Calculated properties

Mn2Ga5 (P4/mbm), (110) plane strained biaxially by +1.2%
functional: DFT (PBEsol)
remark: doubtful
elastic strain energy: 3.437 meV per atom

V2Se3SH2 (Pm)
functional: DD-RSH-CAM
computed band gap E_g: 1.54 eV

Y4ScSb5 (I4/m)
functional: HSE06 hybrid DFT
computed band gap E_g: 0.00 eV

Ti2Ru2CoCuAl2 (P-4m2)
functional: PET-OMat-S (machine-learned potential)
B_0: 180 GPa

Ba2Sc3GaO8 (P3)
functional: DFT (PBEsol)
lowest zone-centre optic mode frequency (negative when imaginary): -112.4 cm-1

fct FePt, [110], [001] shear strain component = +1.5%
functional: TM
computed band gap E_g: 0.00 eV

NpGa3 (P4/mmm)
functional: DFT (PBEsol)
remark: not the ground state
volume per atom: 18.4 Å³ per atom

Cu2GaFeO4 (P-6m2)
functional: r2SCAN meta-GGA
computed band gap E_g: 0.51 eV
experiment: CuGa0.5Fe0.5O2 (alloy, delafossite, R-3m): optical gap = 3.4 eV (film, direct)

TaW6Ru (P4/mmm)
functional: PET-OMat-S (machine-learned potential)
modulus of rigidity (Hill average): 118.4 GPa
Hill-averaged Young's modulus: 310.7 GPa
c11: 436.6 GPa
c12: 194.5 GPa
c13: 200.3 GPa
c33: 419.0 GPa

La2Pd3CuAl4 (P-4m2)
functional: r2SCAN meta-GGA
a-axis lattice constant: 4.411 angstrom
lattice constant c: 10.03 angstrom
volumetric mass density: 6.541 g/cc
average nearest-neighbor distance: 2.676 angstrom

Mn3CoAl4 (P4/mmm)
functional: MS0
computed band gap E_g: 0.00 eV

BiTeS (C2/m), (001) plane strained biaxially by -1%
functional: DFT (PBEsol)
volume per atom: 29.1 Å³ per atom

Sr2CoH5 (I4mm)
functional: r2SCAN meta-GGA
B_0: 47 GPa

Ta8BP3 (P422)
functional: HSE06 hybrid DFT
mean density of states in a window of roughly ±0.4 eV centred on E_F: 0.397 states/eV per atom

C6H8Cl6Cu2N4 (P-1), (001) plane strained biaxially by -0.8%
functional: DFT-LDA
remark: not the ground state
highest spin magnetic moment among all atomic sites: 0.081 μ_B

Lu3GaO (Pm-3m)
functional: MACE-MPA-0 (machine-learned potential)
polycrystalline longitudinal sound velocity: 3.704 km/s
polycrystalline transverse sound velocity: 1.936 km/s
elastic Debye temperature θ_D: 238.2 K

SrTaH7 (P21/m), P = 6 GPa
functional: DFT (PBEsol)
volume per atom: 8.5 Å³ per atom

Mg2HgSe2Te (Cmc21)
functional: DFT (PBEsol)
hole eff. mass (directional harmonic avg.): 0.334 mₑ

chalcopyrite ZnSnSb2
functional: HSE06 hybrid DFT
volume per atom: 31.7 Å³ per atom

Co2Pt7 (P-31m)
functional: DFT-LDA
formation energy per atom: -0.03 eV/atom

Sn3VS2Se6 (P3m1)
functional: rev-vdW-DF2
volumetric mass density: 5.464 g/cc
average nearest-neighbor distance: 2.641 angstrom
a-axis lattice constant: 3.747 angstrom
lattice constant c: 23.62 angstrom
mean distance between the tin site and the 6 closest atoms: 2.698 angstrom

K2HfClBr5 (I4mm)
functional: HSE06 hybrid DFT
volume per atom: 33.7 Å³ per atom

Hf3S4SeTe (P3m1), ε_biax = +1.6% in the (0001) plane, all other strains zero
functional: r2SCAN+D3(BJ)
mean density of states in a window of roughly ±0.2 eV centred on E_F: 0.191 states/eV per atom
elastic strain energy: 4.580 meV per atom
mean in-plane stress (negative in compression): 2.163 GPa

IrPt2AgO6 (R3)
functional: DFT (PBEsol)
formation energy per atom: -0.34 eV/atom

Mg2MnBr6 (R-3)
functional: HLE17
computed band gap E_g: 3.37 eV

Pb4HgSTe4 (I4mm)
functional: r2SCAN+rVV10
volume per atom: 31.5 Å³ per atom

CoNi2Cu5 (C2/m)
functional: DFT (PBEsol)
volume per atom: 11.0 Å³ per atom

Pb2I3Br (P-3m1)
functional: r2SCAN meta-GGA
remark: doubtful: two programs disagree under PBEsol
effective mass of electrons: 0.58 mₑ

Hf4Fe3Ir (P4/mmm)
functional: TASK
remark: doubtful
spin polarization around the Fermi energy: -25.29 %

Li2NbVS4 (P-6m2)
functional: HSE06 hybrid DFT
computed minimum direct energy gap: 0.742 eV
hole eff. mass (directional harmonic avg.): 0.777 mₑ

AgYTe2 (I-42d)
functional: PET-OMat-S (machine-learned potential)
volume per atom: 37.6 Å³ per atom

NaAgI6 (P-1), (001) plane strained biaxially by -0.75%
functional: MS-PBEl
computed band gap E_g: 0.64 eV